Computed values

| compound | symmetry | system | method | remark | result |
|---|---|---|---|---|---|
| GeSiN2O | Pc | S substituting for N (site 1 of 4), 1 in 16 | r²SCAN | doubtful: two programs disagree under PBEsol | ΔE_sub 3.96 eV |
| ZrPd₂Cu | Pmmn | (100) facet, 4.6 Å thick layer | HISS+SOC | - | computed electronic band gap 0.00 eV |
| Sr₂IrGe | Amm2 | (110) facet, 9.5 Å thick layer | PBEsol | - | computed electronic band gap 0.00 eV |
| Rb₂PdBr₄Cl₂ | I4/mmm | - | sX-LDA | - | conduction-band effective mass 0.55 mₑ |
| Cs₂PbCl₂Br₂ | I4/mmm | - | r²SCAN+SOC | - | conduction-band effective mass 0.33 mₑ |
| wurtzite BP | P63mc | Co substituting for B, 1 in 24 | MACE-MPA-0 (machine-learned potential) | - | ΔE_sub 1.13 eV |
| LaAu₂ZnGa | I4̄m2 | silver-on-gold substitution, 1/10 substitution | GAM | - | electronic DOS in a window of about ±0.4 eV centered on the Fermi energy 0.727 states/eV per atom |
| MnAl₆Si₂ | P6̄2m | - | r²SCAN | - | V/N 15.1 A^3/atom |